crystal & symmetry & system & theory & minimum In–In separation [Å] \\
\hline
Ge$_{14}$InSi$_3$ & P3, trigonal & well-separated dopants & r²SCAN & 4.680 \\